RuIn3, (100) film, about 10 Å thick, with thallium in place of the outermost indium by DFT (PBEsol) => work function 4.00 eV
MgAc2O4 (I4/mmm), P substituting for O (next to 2 Mg), 1 in 20 by TASK => net spin moment of the cell 1.005 μB, largest spin moment on one atom 0.340 μB
Ti2Ir2Co2ZnGa (P-4m2), Mo substituting for Ti (site 2 of 2), 1 in 8 by DFT (r2SCAN) => lattice constant a 4.241 Å, lattice constant c 5.990 Å, mean distance from the doped site to its 8 nearest neighbours 2.582 Å, change in volume per atom 0.607 %
chalcopyrite ZnSnAs2 (I-42d), Fe substituting for Zn, 1 in 8 by hybrid DFT (HSE06) (remark: doubtful: it includes the strain energy of another functional's geometry) => substitution energy 0.61 eV
Ga6Al9As2P10Sb3 (P1), two widely spaced dopants by hybrid DFT (HSE06) => shortest distance between the two As atoms 6.697 Å
V4MoRh5 (P4/mmm), Nb on the vanadium site (site 2 of 2), with 12.5% niobium by MGGAC => density of states within about 0.4 eV of the Fermi level 0.968 states/eV per atom
PbSi3 (P-4m2), Al on the Pb site, substituted fraction x = 1/8 by LAK => density of states within about 0.4 eV of the Fermi level 0.193 states/eV per atom
rutile HfO2 (P42/mnm), neutral O interstitial, 24-atom cell by LAK => calculated widest gap near the Fermi level 4.806 eV, calculated gap between filled and empty levels 4.806 eV; vs experiment: undoped HfO2 (monoclinic, P21/c): band gap 5.8 eV